Calculated properties

Tl₃Mn₂CrSe₆ (thallium manganese chromium selenide) [C2/m]; r2SCAN meta-GGA; bulk resistivity times mean free path along the axis where the product is largest 53.6 ×10⁻¹⁶ Ω m²; spin polarisation of the current 64 %
ZrCuAu intermetallic [P6̄m2]; r2SCAN meta-GGA; bulk resistivity times mean free path along the axis where the product is largest 13.7 ×10⁻¹⁶ Ω m²
LaRu3B2 [P6/mmm]; r2SCAN meta-GGA; bulk resistivity times mean free path along the axis where the product is largest 11.9 ×10⁻¹⁶ Ω m²
Sc₄Cu₃Au₂ intermetallic [C2/m]; r2SCAN meta-GGA; bulk resistivity times mean free path along the axis where the product is largest 20.4 ×10⁻¹⁶ Ω m²
Ca2Rh5ZnAs2 [P4/mbm]; r2SCAN meta-GGA; bulk resistivity times mean free path along the axis where the product is largest 71.3 ×10⁻¹⁶ Ω m²
Ca2Ni5Zn5 [Pmmm]; r2SCAN meta-GGA; bulk resistivity times mean free path along the axis where the product is largest 21.4 ×10⁻¹⁶ Ω m²
CaMg4Ga [Pmma]; r2SCAN meta-GGA; bulk resistivity times mean free path along the axis where the product is largest 28.7 ×10⁻¹⁶ Ω m²
Ti₄AlSn intermetallic [C2/m]; r2SCAN meta-GGA; bulk resistivity times mean free path along the axis where the product is largest 55.1 ×10⁻¹⁶ Ω m²